DFT results

We ran ωB97X-D3(BJ) on the initial complex formed between SiBr4 and SiH2 in the gas phase en route to the insertion product SiH2BrSiBr3 (S = 0) and found that its entropy change from the isolated reactants at 298 K and 1 bar is -123.4 J/(mol K) and its Hirshfeld charge of the first reactant fragment is 0.23 e.
We ran ωB97X-D3(BJ) on the product complex of the vapor-phase ligand redistribution ReCl5 + Si2H6 → ReHCl4 + SiH3SiH2Cl (triplet electronic state) and found that its entropy change from the isolated reactants at 298 K and 1 bar is -145.9 J/(mol K), its Re–Si bond length (additional bond between the reactants) is 3.07 Å, its Re-Si Mayer bond order (extra bond between the reactants) is 0.19, its Re–H bond length (additional bond between the reactants) is 1.80 Å, its Re-H Mayer bond order (extra bond between the reactants) is 0.39 and its Cl–Si bond length (additional bond between the reactants) is 2.82 Å.
We ran ωB97X-D3(BJ) on the reactant complex of the gas-phase ligand exchange SiH3N(CH3)2 + Al(CH3)3 → SiH3CH3 + Al(N(CH3)2)(CH3)2 (S = 0) and found that its entropy change from the isolated reactants at 298 K and 1 bar is -196.4 J/(mol K) and its Hirshfeld charge of the first reactant fragment is 0.31 e.
When an intermediate of the gas-phase ligand exchange InCp + AlCl3 → InCl + AlCpCl2 (S = 0, new bonds formed and old bonds not yet broken) is calculated with ωB97X-D3(BJ), the entropy change from the isolated reactants at 298 K and 1 bar is -152.8 J/(mol K), the In–Cl bond length (additional bond between the reactants) is 2.90 Å, the In-Cl Mayer bond order (extra bond between the reactants) is 0.27 and the Hirshfeld charge of the first reactant fragment is 0.22 e.